Computed values

α-cristobalite SiO2(101) with 4.9 single silanols per nm², reaction O-InMe2* + NH2 → O-InMe(CH2)* + NH3 (hydrogen abstraction by a radical; following O-H* + InMe3 → O-InMe2* + CH4; the grafted In is bonded to one O and one OH of the surface), 1.63 nm² cell | transition-state theory on rev-vdW-DF2//r2SCAN+rVV10 (remark: not checked against measurements; depends by tenths of an eV on whether the radical is hydrogen-bonded; depends on whether the radical takes a hydrogen bond) | log10 of the rate constant of crossing the barrier in s⁻¹ (from the adsorbed state, 300 °C) 10.7
Si(001)-(2×1) with all other surface sites capped by Br, reaction AsH3(g) → AsH2* + H* (dissociative adsorption) at the two atoms of one dimer (bare Si and bare Si), 2.36 nm² cell | transition-state theory on HSE06-D3(BJ)//r2SCAN+rVV10 (remark: r2SCAN+rVV10 missed its lab check on barriers) | log10 of the rate constant of crossing the barrier in s⁻¹ (from the adsorbed state, 400 °C) 8.9 | log10 of the rate constant of crossing the barrier in s⁻¹ (from the adsorbed state, 600 °C) 9.7 | log10 of the rate constant of crossing the barrier in s⁻¹ (from the adsorbed state, 800 °C) 10.3 | log10 of the rate constant of crossing the barrier in s⁻¹ (from the adsorbed state, 1000 °C) 10.7
otherwise hydrogen-terminated Si(110) surface, reaction GeH4(g) → GeH3* + H* (dissociative adsorption; GeH3 goes to the Si atom and H to the Ge atom) at two bonded surface atoms (bare Si and bare Ge), 1.25 nm² cell | transition-state theory on r2SCAN+rVV10 (remark: this method missed its lab check on barriers; a lower path may exist; one fragment hasn't reached its own site) | log10 of the rate constant of crossing the barrier in s⁻¹ (from the adsorbed state, 800 °C) 9.9 | log10 of the rate constant of crossing the barrier in s⁻¹ (from the adsorbed state, 1000 °C) 10.3